DFT results

According to PET-MAD, in a cluster expansion on structures that the potential relaxed and DFT didn't, monoclinic Sb3AsO6 [P2_1] (pair: As Sb) has an E_ord (MLIP-CE) of 12 meV atom⁻¹.